Computed values

With TASK on r2SCAN geometries, we obtain for the R3m phase of InGaZnO4 with bromine impurities occupying 1.56% of the oxygen lattice sites (7.7×10²⁰ per cm³) (layered host with Ga and Zn in separate planes, neutral periodic dopants, site surrounded by 1 Ga and 3 Zn, undoped r2SCAN lattice kept, no SOC) (remark: the same calculation in HSE06 missed its lab check) a calculated change in the band gap on doping (between the host-like band edges) of 0.041 eV.

Calculations on beryllium-doped InAlP2 (P-4m2) containing 6.8×10²⁰ cm⁻³ of substitutional Be_Al (6.25% of that sublattice) (neutral dopants arranged periodically in an ordered alloy, fixed undoped r2SCAN cell, without spin-orbit interaction) with r2SCAN (remark: the same calculation in HSE06 missed its lab check) yield a calculated change in the band gap on doping (between the host-like band edges) of -0.010 eV.

With r2SCAN, we obtain for heavily doped InP (F-43m) with 3.12% substitution of In by Hf ([Hf] = 6.1×10²⁰ cm⁻³) (ordered neutral dopants, r2SCAN+rVV10 lattice parameters of the pristine host, spin-orbit coupling neglected) (remark: the same calculation in HSE06 missed its lab check; dopant states pin the Fermi level, so the carrier count is an estimate) a calculated change in the band gap on doping (between the host-like band edges) of 0.148 eV.

With TASK on r2SCAN geometries, we obtain for Mo-doped ZnO (P63mc, 6.25% of Zn sites substituted, 2.6×10²¹ cm⁻³) (supercell with periodic neutral dopants, lattice constants from r2SCAN for the undoped host, m site, no spin-orbit) (remark: the same calculation in HSE06 missed its lab check; another form is close in energy, and other methods may prefer it; dopant states pin the Fermi level, so the carrier count is an estimate) a calculated change in the band gap on doping (between the host-like band edges) of -0.071 eV.

Calculations on heavily doped GaAs (F-43m) with 3.12% substitution of Ga by Tl ([Tl] = 6.9×10²⁰ cm⁻³) (periodically repeated neutral dopants, lattice constants fixed at the undoped r2SCAN values, no SOC) with r2SCAN (remark: the same calculation in HSE06 missed its lab check) yield a calculated change in the band gap on doping (between the host-like band edges) of -0.040 eV.

Calculations on InAs (F-43m) with N on 3.12% of the As sites (5.6×10²⁰ cm⁻³) (periodic array of neutral dopants, at the undoped r2SCAN+rVV10 lattice, no spin-orbit coupling) with HSE06 on r2SCAN geometries (remark: this method missed its lab check) yield a calculated change in the band gap on doping (between the host-like band edges) of -0.275 eV.

Calculations on 2H-MoTe2 (P63/mmc) with a substitutional O_Te density of 5.4×10²⁰ cm⁻³ (2.08% of the Te sublattice) (periodically doped bulk layered solid, neutral dopants, cell held at the pristine r2SCAN+rVV10 size and shape, no spin-orbit interaction) with LAK on r2SCAN+rVV10 geometries (remark: the same calculation in HSE06 missed its lab check) yield a calculated change in the band gap on doping (between the host-like band edges) of -0.026 eV.

Calculations on titanium-doped Zn2SnO4 (P4122) with Ti substituting on 3.12% of Zn sites (7.7×10²⁰ cm⁻³) (charge-neutral periodic doping, site bonded to 6 oxygen atoms, cell fixed to the undoped r2SCAN lattice, no spin-orbit interaction) with r2SCAN (remark: the same calculation in HSE06 missed its lab check) yield a calculated change in the band gap on doping (between the host-like band edges) of 0.014 eV.

With TASK on r2SCAN geometries, we obtain for the R3m phase of InGaZnO4 with niobium impurities occupying 4% of the gallium lattice sites (4.9×10²⁰ per cm³) (host crystal with unmixed Ga and Zn layers at its undoped r2SCAN lattice constants, regularly spaced neutral dopants on sites with mirror symmetry only, without spin-orbit effects) (remark: the same calculation in HSE06 missed its lab check) a calculated change in the band gap on doping (between the host-like band edges) of -0.003 eV.

Calculations on InAlP2 (space group P-4m2) with 12.5% of the In atoms replaced by Mg (1.4×10²¹ cm⁻³) (neutral dopants arranged periodically in an ordered alloy, fixed undoped r2SCAN cell, without spin-orbit interaction) with HSE06 on r2SCAN geometries (remark: this method missed its lab check) yield a calculated change in the band gap on doping (between the host-like band edges) of 0.011 eV.

Calculations on InSb (F-43m) with Be on 3.12% of the In sites (4.5×10²⁰ cm⁻³) (periodic array of neutral dopants, at the undoped r2SCAN+rVV10 lattice, no spin-orbit coupling) with r2SCAN (remark: the same calculation in HSE06 missed its lab check) yield a calculated change in the band gap on doping (between the host-like band edges) of 0.031 eV.

With TASK on r2SCAN geometries, we obtain for heavily doped AlAs (F-43m) with 3.12% substitution of Al by Cd ([Cd] = 6.8×10²⁰ cm⁻³) (periodically repeated neutral dopants, lattice constants fixed at the undoped r2SCAN values, no SOC) (remark: the same calculation in HSE06 missed its lab check) a calculated change in the band gap on doping (between the host-like band edges) of -0.098 eV.

With TASK on r2SCAN geometries, we obtain for heavily doped CdTe (F-43m) with 3.12% substitution of Te by I ([I] = 4.5×10²⁰ cm⁻³) (ordered neutral dopants, r2SCAN+rVV10 lattice parameters of the pristine host, spin-orbit coupling neglected) (remark: the same calculation in HSE06 missed its lab check) a calculated change in the band gap on doping (between the host-like band edges) of -0.010 eV.

With TASK on r2SCAN geometries, we obtain for Zn-doped Si (Fd-3m, 7.7×10²⁰ cm⁻³, 1.56 at.% substitutional Zn) (periodically repeated neutral dopants, lattice constants fixed at the undoped r2SCAN values, no SOC) (remark: the same calculation in HSE06 missed its lab check) a calculated change in the band gap on doping (between the host-like band edges) of -0.234 eV.

Calculations on rutile GeO2 (P42/mnm) with W on 6.25% of the Ge sites (2.2×10²¹ cm⁻³) (periodic array of neutral dopants, at the undoped r2SCAN lattice, site symmetry mmm, no spin-orbit coupling) with r2SCAN (remark: the same calculation in HSE06 missed its lab check; another form is close in energy, and other methods may prefer it; dopant states pin the Fermi level, so the carrier count is an estimate) yield a calculated change in the band gap on doping (between the host-like band edges) of 0.294 eV.

Calculations on InAlP2 (P-4m2) with C on 1.56% of the P sites (3.4×10²⁰ cm⁻³) (ordered alloy, periodic array of neutral dopants, at the undoped r2SCAN lattice, no spin-orbit coupling) with r2SCAN (remark: the same calculation in HSE06 missed its lab check) yield a calculated change in the band gap on doping (between the host-like band edges) of -0.008 eV.